With r2SCAN+rVV10, we obtain for monoclinic LiTl2USe4 (P2/m, No. 10) a thallium 6s occupation number per atom of 1.9, a Tl 6s-band center vs. VBM (occupied states) of -4.40 eV, a thallium 6p occupation number per atom of 1.0, a uranium 6d occupation number per atom of 2.6, a uranium 5f occupation number per atom of 2.8 and a U 5f-band center vs. VBM (occupied states) of -0.90 eV.